DFT results

HSE06 gives Cs3NbO4 (space group Imm2, orthorhombic) a calculated VBM–CBM gap of 4.78 eV.
r²SCAN+rVV10 gives PbSrPBr (space group R3m, rhombohedral) an E_form of -1.35 eV atom⁻¹.
PBEsol predicts that Ta9Ir (space group C2/m, monoclinic) (under uniaxial strain of -2% in the [010] direction) has a near-Fermi-level density of states (DOS, window half-width ≈ 0.2 eV) of 0.917 states/eV per atom, an energy relative to the unstrained structure of 4.103 meV atom⁻¹ and a stress along the uniaxial loading direction (positive for tension) of -3.467 GPa.
r²SCAN+rVV10 gives SbBSe (space group R-3m, rhombohedral) a near-Fermi-level density of states (DOS, window half-width ≈ 0.2 eV) of 0.127 states/eV per atom.